Q: What does r²SCAN+rVV10 give for a surface Cu atom (bonded to O, and to Cl of the adsorbate; 0.6 Å below the adsorbate-free surface's top heavy atom) beside reacted SiHCl3 (split into Cl2HSi (on Cu and O) and Cl (on Cu)) on bare (111) face of Cu2O (coverage 0.81 per nm²) (remark: another termination may be more stable; the surface is metastable, as it has a lower form; includes a rearrangement of the slab; other products may be lower)?
A: The interatomic distance between bonded Cu and O atoms is 1.89 Å and the length of the Cu-Cl bond to the adsorbed species is 2.24 Å.